DFT results

r²SCANh gives cubic CaH$_2$ (calcium hydride) in Fm-3m a calculated minimum direct band gap of 4.173 eV.
GGA-PBEsol predicts that tetragonal ordered AlP$_{0.5}$Sb$_{0.5}$ in P-4m2 has a calculated energy band gap of 0.55 eV.
r²SCAN gives trigonal Ga$_2$AlN$_3$ (gallium aluminum nitride) in P3m1 ((0001) in-plane biaxial strain of +1%) a harmonic mean of the directional hole effective masses of 0.470 m_0, a strain energy of 3.112 meV per atom and a ⟨σ$_∥$⟩ (tension positive) of 4.650 GPa.
GGA-PBEsol gives rhombohedral CsBrF$_6$ in R-3 a lowest ω$_{opt}$(Γ) (< 0 if imaginary) of 42.39 1/cm.
HSE06@PBE predicts that rock salt NaF has a calculated energy band gap of 8.54 eV. Measurements on NaF (Fm-3m) find a band gap of 11.6 eV (NaCl structure).
PET-OMat-S (machine-learned potential) gives orthorhombic NbWSi$_4$ (niobium tungsten silicide) in Cmmm an incompressibility of 190 GPa.
GGA-PBE predicts that AlB2-type TiB2 in P6/mmm has an electronic DOS in a window of about ±0.2 eV centered on the Fermi energy of 0.132 states/eV per atom.
revPBE predicts that δ-NbH$_2$ has an electronic DOS in a window of about ±0.2 eV centered on the Fermi energy of 0.330 states/eV per atom and a mean Fermi speed of 5.337 10⁵ m/s.